DFT results

We ran HSE06 on a tetragonal intermetallic Mg2LaZn2(1 0 0) slab (#139) (thickness t = 8.6 Å) and found that its electronic density of states near the Fermi level (within about 0.2 eV) is 0.619 states/eV per atom.

We ran r2SCAN+SOC on a tetragonal Hf2NbCN2(1 0 0) slab (#107) (thickness t = 9.5 Å) and found that its electronic density of states near the Fermi level (within about 0.2 eV) is 0.422 states/eV per atom.

When a (10-10) slab of intermetallic Zr2NiZn3 (~9 Å thick, indexed on the ordered crystal's axes) is calculated with HSE06, the electronic density of states near the Fermi level (within about 0.2 eV) is 0.484 states/eV per atom, the near-EF spin polarization is -0.42 % and the largest atomic spin magnetic moment is 0.805 μ_B.

We ran r2SCAN on a (10-10) slab of intermetallic Y2RhGa3 (around 14 Å in thickness, indices relative to the ordered structure's axes, outermost Ga exchanged for Pb) and found that its electronic density of states near the Fermi level (within about 0.2 eV) is 0.419 states/eV per atom.

When a (110) film of Fe4CoAl (about 8 Å thick, with Ga for the outermost Al) is calculated with r2SCAN, the electronic density of states near the Fermi level (within about 0.2 eV) is 0.524 states/eV per atom, the near-EF spin polarization is -43.32 % and the largest atomic spin magnetic moment is 2.987 μ_B.

We ran PBEsol on Pt5In (Cmmm) and found that its electronic density of states near the Fermi level (within about 0.2 eV) is 0.928 states/eV per atom.

When a monoclinic intermetallic Sr2Pt2Sn(1 0 0) slab (#15) (thickness t = 9.8 Å) is calculated with r2SCAN (remark: doubtful), the electronic density of states near the Fermi level (within about 0.2 eV) is 0.337 states/eV per atom.

When a rhombohedral intermetallic Co4Pt2Cu(11-20) slab (#166) (thickness t = 5.2 Å) is calculated with PBEsol, the electronic density of states near the Fermi level (within about 0.2 eV) is 1.146 states/eV per atom, the near-EF spin polarization is -61.68 % and the largest atomic spin magnetic moment is 1.961 μ_B.

When trigonal PtPdTe3Se (#156) is calculated with MS-B86bl, the electronic density of states near the Fermi level (within about 0.2 eV) is 0.485 states/eV per atom.

We ran r2SCAN on Y3RhPd2InSn2 (Amm2) and found that its electronic density of states near the Fermi level (within about 0.2 eV) is 0.478 states/eV per atom.

When a hexagonal intermetallic Mg3Ru2PtSn3(10-10) slab (#189) (thickness t = 19.4 Å) is calculated with PBEsol (remark: doubtful), the electronic density of states near the Fermi level (within about 0.2 eV) is 0.505 states/eV per atom.

When a rhombohedral intermetallic BaPb3(0001) slab (#166) (thickness t = 5.7 Å) is calculated with optB88-vdW, the electronic density of states near the Fermi level (within about 0.2 eV) is 0.521 states/eV per atom.